Task: estimate the HSE06 result for the (11-20) surface of Mg5S4Se (R3m) (6.0 Å film).
Answer: electron affinity χ 2.77 eV

Task: estimate the HSE06@PBE result for an isolated sheet of ordered InSe0.5S0.5 (P3m1, no. 156) (layer count 4).
Answer: calculated smallest direct gap 1.441 eV